compound  space group  system  functional  mean atomic volume [Å3/atom]
orthorhombic ordered Mg₀.₄Zn₀.₆S  Imm2  -  DFT-r2SCAN  20.7
HfZr7C4O  R3m  -  DFT (LDA)  15.0
hexagonal Ni₃ScSi₂  P6/mmm  -  BEEF-vdW  13.3
rhombohedral Ba₂BiO₆Ta  -  -  PET-OMAD-S (machine-learned potential)  15.6
trigonal Ni₂PdSn₂  P3m1  (0001) biaxial strain, ε = +0.5%  DFT-PBEsol  16.2
Zn2ScPN4  I-4  -  optB88-vdW  11.7
hexagonal Al₃Cd₂FeGa₃  P6̄2m  -  DFT-PBEsol  17.0
orthorhombic BaPd  Pnma  -  DFT-PBEsol  29.4